{"compound": "monoclinic TlSbH₂F₈", "space_group": "C2/m, no. 12", "method": "HSE06", "calculated direct band gap [eV]": 6.00, "calculated band gap including spin-orbit coupling [eV]": 5.52, "calculated Eg^dir (with SOC) [eV]": 5.97}
{"compound": "YCu2P2", "space_group": "P-3m1", "method": "r2SCAN", "mean Bader basin volume V_Bader of Y [Å^3]": 14.5, "mean Bader basin volume V_Bader of Cu [Å^3]": 13.1, "mean Bader basin volume V_Bader of P [Å^3]": 21.7}